Calculated properties

According to RPBE on r²SCAN geometries, W migration by the vacancy mechanism in Mo3Si (Pm-3n) (on Mo's site, paired with a vacancy of Mo, rich limits set by the pure elements or spontaneous vacancies, ignoring other compounds) (remark: the same calculation in r2SCAN missed its lab check; an upper bound; diffusion in real samples may be far faster) has a diffusion activation energy at the equilibrium vacancy concentration under Mo-rich conditions of 5.00 eV and a diffusion activation energy at the equilibrium vacancy concentration under Si-rich conditions of 4.59 eV.
According to PBEsol on r²SCAN geometries, Os diffusion by exchange with a vacancy in wolfram (Im-3m) (substitutional on the W site, paired with V_W) (remark: the same calculation in r2SCAN missed its lab check on differences between solutes) has a Q with thermal equilibrium vacancies of 4.55 eV and a diffusion activation energy at constant vacancy concentration of 1.13 eV.
At the RPBE on r²SCAN geometries level, Si diffusion by exchange with a vacancy in Al3Ni2 (P-3m1) (Al-site species + V_Al pair, chemical-potential range cut off by elemental precipitation or spontaneous vacancies, stability against other compounds not imposed) (remark: the same calculation in r2SCAN missed its lab check; diffusion in real samples may be far faster) shows a diffusion activation energy at the equilibrium vacancy concentration under Ni-rich conditions of 2.68 eV and a diffusion activation energy at the equilibrium vacancy concentration under Al-rich conditions of 3.67 eV.
According to RPBE on r²SCAN geometries, Fe migration by the vacancy mechanism in W2C (P-31m) (on W's site, paired with a vacancy of W, rich limits set by the pure elements or spontaneous vacancies, ignoring other compounds) (remark: the same calculation in r2SCAN missed its lab check; diffusion in real samples may be far faster) has a diffusion activation energy at the equilibrium vacancy concentration under W-rich conditions of 3.79 eV and a diffusion activation energy at the equilibrium vacancy concentration under C-rich conditions of 3.74 eV.
At the RPBE on r²SCAN geometries level, Os migration by the vacancy mechanism in HfC (Fm-3m) (on C's site, paired with a vacancy of C, rich limits set by the pure elements or spontaneous vacancies, ignoring other compounds) (remark: the same calculation in r2SCAN missed its lab check; diffusion in real samples may be far faster) shows a diffusion activation energy at the equilibrium vacancy concentration under Hf-rich conditions of 1.91 eV and a diffusion activation energy at the equilibrium vacancy concentration under C-rich conditions of 3.03 eV.
At the optB86b-vdW on r²SCAN geometries level, La diffusion by exchange with a vacancy in metallic silver (Fm-3m) (substitutional on the Ag site, paired with V_Ag) (remark: the same calculation in r2SCAN missed its lab check on differences between solutes) shows a Q with thermal equilibrium vacancies of 1.18 eV and a diffusion activation energy at constant vacancy concentration of 0.23 eV.